## NiMn$_2$Fe$_3$(PO$_4$)$_6$ [P1, triclinic]
r2SCAN+U shifted to the HSE06 gap results
long-wavelength refractive index: 2.21
clamped-ion dielectric permittivity ε(∞): 4.91
real refractive index (589 nm): 2.10
birefringence Δn at long wavelengths: 0.520
birefringence (λ = 589 nm): 0.856
direct absorption onset at α = 1 μm⁻¹: 1.42 eV

## Ba-Mg-In compound Ba$_3$Mg$_4$In$_4$ [Immm, orthorhombic]
r2SCAN results
number of electrons in occupied 5p states per Ba atom: 6.0
band center ε_5p − E$_F$ of occupied Ba states: -13.77 eV
number of electrons in occupied 5s states per In atom: 1.6
band center ε_5s − E$_F$ of occupied In states: -5.20 eV
number of electrons in occupied 5p states per In atom: 3.3
band center ε_5p − E$_F$ of occupied In states: -1.25 eV

## La$_3$Te$_4$O$_{10}$Cl$_5$ [P-1, triclinic]
r2SCAN results
number of electrons in occupied 5p states per Te atom: 1.9
occupied Te 5p band centre relative to the VBM: -4.02 eV
number of electrons in occupied 3p states per Cl atom: 5.5
occupied Cl 3p band centre relative to the VBM: -1.47 eV
number of electrons in occupied 2p states per O atom: 4.9
occupied O 2p band centre relative to the VBM: -2.45 eV

## RbK2VF6 [#14]
HSE06 results
theoretical band gap E$_g$: 3.75 eV

## GaAsO4 [C2221]
r2SCAN results
m$_e$* (DOS): 0.46 m0
conduction-band effective DOS at 300 K: 7.9e+18 cm^-3
E$_{CB2}$ − E$_{CB1}$: 2.58 eV
hole effective mass: 6.0 m0
DOS effective mass m*$_{DOS}$ (holes): 5.9 m0
effective valence band density of states (300 K): 3.6e+20 cm^-3

## Ni$_2$RhTe$_6$ (nickel rhodium telluride) [P-31m, trigonal]
r2SCAN+rVV10 results
intensity reflection coefficient at 450 nm: 58 %
intensity reflection coefficient at 550 nm: 60 %
intensity reflection coefficient at 633 nm: 61 %
intensity reflection coefficient at 650 nm: 61 %

## Zr3Ta2Ga3 [P63/mcm]
r2SCAN results
resistivity × MFP, worst axis: 33.0 ×10⁻¹⁶ Ω m²

## LuAuS2 [P63/mmc]
r2SCAN+rVV10 shifted to the HSE06 gap results
n$_o$(589 nm): 2.43
refractive index along the c axis at 589 nm: 2.78